DFT results

RPBE run on Al3V [No. 139], antisite vanadium on the Al sublattice, Wyckoff position 2b (Al), D0_22 phase (remark: it's magnetic in only some functionals) finished: local magnetic moment of the V defect atom along the cell's = 0.00 μB